DFT results

gaseous VO(OiPr)⁺, doublet, cation of: isopropoxooxovanadium
functional: ωB97X-D3(BJ)
shortest V-O distance (center to ligand): 1.536 Å
longest V-O distance (center to ligand): 1.696 Å
O-V-O angle: 119 degrees

gaseous VO(OH)3⁺, doublet, cation of: trihydroxooxovanadium
functional: ωB97X-D3(BJ)
shortest V-O distance (center to ligand): 1.536 Å
longest V-O distance (center to ligand): 2.019 Å
smallest O-V-O angle: 97 degrees
largest O-V-O angle: 114 degrees

gaseous VO(OiPr)2, name: diisopropoxooxovanadium
functional: ωB97X-D3(BJ)
shortest V-O distance (center to ligand): 1.575 Å
longest V-O distance (center to ligand): 1.769 Å
smallest O-V-O angle: 119 degrees
largest O-V-O angle: 122 degrees

gaseous VO(OiPr)3⁻, doublet, anion of: triisopropoxooxovanadium
functional: ωB97X-D3(BJ)
shortest V-O distance (center to ligand): 1.603 Å
longest V-O distance (center to ligand): 1.883 Å
smallest O-V-O angle: 97 degrees
largest O-V-O angle: 117 degrees